Calculated properties

DFT-HSE06 gives C on N's site next to Mg on Al's site in wurtzite AlN in P63mc (charge +1, spin 1/2, about C1 symmetry, nucleus: N with 1 C at 1.59 Å and 3 Al at 1.83 to 1.99 Å, 1.59 Å from the atom with the most spin) (remark: this charge is never the stable one) a net p spin on the atom (in its PAW sphere) of 0.051 electrons.

DFT-HSE06 predicts that nitrogen incorporated on the oxygen sublattice complexed with aluminum incorporated on the lanthanum sublattice in hexagonal lanthanum sesquioxide in P-3m1, #164 (charge +2, spin 1/2, on the O site with 4 La at a mean 2.39 Å, about C1 symmetry, nucleus: N with 1 O at 1.37 Å, 1 Al at 1.94 Å and 2 La at 2.65 to 2.88 Å, part of the defect and with the most spin) has a net p spin on the atom (in its PAW sphere) of 0.438 electrons.